DFT results

With rev-vdW-DF2, we obtain for Al(Me-amd)I2 adsorbed on Al/Cu-terminated θ-CuAl2(101) (Me-amd: N,N'-dimethylacetamidinate) a shortest Al–Cu bond length between adsorbate and surface of 2.38 angstrom, a shortest bond from adsorbate Al to surface Al of 3.09 angstrom, a shortest N–Al bond length between adsorbate and surface of 1.93 angstrom, a shortest I–Al bond length between adsorbate and surface of 3.00 angstrom, an adsorbate Al–N bond length of 1.96 angstrom and a length of the longest C-N bond within the adsorbed species of 1.47 angstrom.